DFT results

crystal & case & theory & remark & result \\
\hline
third transition state in the aqueous cleavage of the Si-O bond of SiF3-OSi(OH)3 (a cluster model of SiO2) by NH2OH (by its O) & 3 further explicit waters, etchant at 1 mol/L, associative path; at this point: Si-O breaks and 2 H transfers & B3LYP-D4/C-PCM & - & Si-O distance (bond to the leaving group) 1.901 Å; magnitude of the imaginary frequency 432 cm-1 \\
the transition state of the gas-phase reaction Al(CH3CH(CH3)O)(CH3)2 + Si(CH3)(OSiH3)3 → Al(CH3)3 + Si(OSiH3)3(OCH(CH3)2) & singlet path; second reactant: a molecular model of a methyl; surface modeled: a low-k organosilicate & ωB97X-D3(BJ) & another of the model's groups binds in the highest saddle, which may lie too low & Si-O distance (forming bond) 1.83 Å; Si-O Mayer bond order (forming bond) 0.65 \\
second intermediate in the aqueous cleavage of the Si-O bond of SiF3-OSi(NH2)3 (a cluster model of silicon oxynitride) by HF & 3 further explicit waters, etchant at 1 mol/L, associative path; at this point: adduct & B3LYP-D4/C-PCM & - & Si-O distance (bond to the leaving group) 1.660 Å \\
first transition state in the aqueous cleavage of the Si-O bond of Si(OH)F2-OH by HF with H3O⁺ & 3 further explicit waters, etchant at 1 mol/L, its parts already together, associative path; at this point: Si-F forms & B3LYP-D4/C-PCM & - & Si-O distance (bond to the leaving group) 1.615 Å; magnitude of the imaginary frequency 117 cm-1; Si-F distance (forming bond) 2.395 Å; angle between the forming bond and the bond to the leaving group 78 degrees \\
gas-phase reaction Si(CH3)3(NHSi(CH3)3) + Si(OH)(CH3)(OSiH3)2 → Si(CH3)(OSiH3)2(OSi(CH3)3) + Si(CH3)3(NH2) & second reactant: a molecular model of a silanol beside a methyl; surface modeled: a low-k organosilicate & ωB97X-D3(BJ) & - & Si-O distance (new bond in the first product) 1.66 Å; Si-O Mayer bond order (new bond in the first product) 1.05; Hirshfeld charge on the Si at the reaction site in the first product 0.46 e; H-N distance (new bond in the second product) 1.01 Å; H-N Mayer bond order (new bond in the second product) 0.95 \\
intermediate in the aqueous cleavage of the Si-O bond of Si(OH)2(O⁻)-OSiH3 (a cluster model of SiO2 in an alkali) by OH⁻ & 3 further explicit waters, etchant at 1 mol/L, associative path; at this point: adduct & B3LYP-D4/C-PCM & continuum solvation is poor at so high a charge & Si-O distance (bond to the leaving group) 1.865 Å \\
first transition state in the aqueous cleavage of the Si-O bond of SiF2-O in the ring SiF2O(SiH2O)3 (a cluster model of SiO2) by HF with H3O⁺ & 3 further explicit waters, etchant at 1 mol/L, its parts already together, associative path; at this point: Si-F forms and H transfer & B3LYP-D4/C-PCM & - & Si-O distance (bond to the leaving group) 1.618 Å; magnitude of the imaginary frequency 176 cm-1; Si-F distance (forming bond) 2.193 Å; angle between the forming bond and the bond to the leaving group 83 degrees \\
the transition state of the gas-phase reaction Al(CH3CH(CH3)O)(CH3)2 + Si(NH2)4 → Al(CH3)2(NH2) + Si(NH2)3(OCH(CH3)2) & singlet path, step 1 of 2; second reactant: a molecular model of an amino group; surface modeled: silicon nitride & ωB97X-D3(BJ) & - & Si-O distance (bond that the reaction forms) 1.93 Å; Si-O Mayer bond order (bond that the reaction forms) 0.56 \\
third intermediate in the aqueous cleavage of the Si-O bond of Si(OH)3-OSi(OH)3 (a cluster model of SiO2) by HF with H3O⁺ & 3 further explicit waters, etchant at 1 mol/L, its parts already together, associative path; at this point: adduct & B3LYP-D4/C-PCM & - & Si-O distance (bond to the leaving group) 2.017 Å; Si-F distance (new bond) 1.665 Å; angle between the new bond and the bond to the leaving group 178 degrees \\
the second transition state in the aqueous cleavage of the Si-O bond of SiF3-OPO(OH)2 (a cluster model of phosphosilicate glass) by water & 3 further explicit waters, in pure water, associative path; at this point: H transfer & B3LYP-D4/C-PCM & - & Si-O distance (bond to the leaving group) 1.656 Å; magnitude of the imaginary frequency 543 cm-1 \\
intermediate in the aqueous cleavage of the Si-O bond of Si(NH2)(OH)2-OSiH3 (a cluster model of silicon oxynitride) by OH⁻ & 3 further explicit waters, etchant at 1 mol/L, associative path; at this point: adduct & B3LYP-D4/C-PCM & - & Si-O distance (bond to the leaving group) 1.800 Å \\
third transition state in the aqueous cleavage of the Si-O bond of SiF3-OGe(OH)3 (a cluster model of SiGe's oxide) by HF with H3O⁺ & 3 further explicit waters, etchant at 1 mol/L, its parts already together, associative path; at this point: H transfer & B3LYP-D4/C-PCM & - & Si-O distance (bond to the leaving group) 1.810 Å; magnitude of the imaginary frequency 496 cm-1 \\
Si(OSiH$_{3}$)F$_{2}$-OSiH$_{3}$ in water & bond at the dash intact, prior to any attack & B3LYP-D4/C-PCM & - & Si-O distance (bond to the leaving group) 1.590 Å \\
first intermediate in the aqueous cleavage of the Si-O bond of SiF3-OSi(OH)3 (a cluster model of SiO2) by water (helped by H3PO4) & 3 further explicit waters, etchant at 1 mol/L, associative path; at this point: adduct & B3LYP-D4/C-PCM & - & Si-O distance (bond to the leaving group) 1.620 Å \\
the second intermediate in the aqueous cleavage of the Si-O bond of Si(OH)3-OSiH3 (a cluster model of SiO2) by HF with H3O⁺ & 3 further explicit waters, etchant at 1 mol/L, its parts already together, associative path; at this point: adduct & B3LYP-D4/C-PCM & - & Si-O distance (bond to the leaving group) 1.942 Å; Si-F distance (new bond) 1.669 Å; angle between the new bond and the bond to the leaving group 179 degrees \\
the first transition state in the aqueous cleavage of the Si-O bond of SiF3-OB(OH)2 (a cluster model of borosilicate glass) by HF & 3 further explicit waters, etchant at 1 mol/L, associative path; at this point: Si-F forms and H transfer & B3LYP-D4/C-PCM & - & Si-O distance (bond to the leaving group) 1.589 Å; magnitude of the imaginary frequency 156 cm-1; Si-F distance (forming bond) 2.381 Å; angle between the forming bond and the bond to the leaving group 81 degrees \\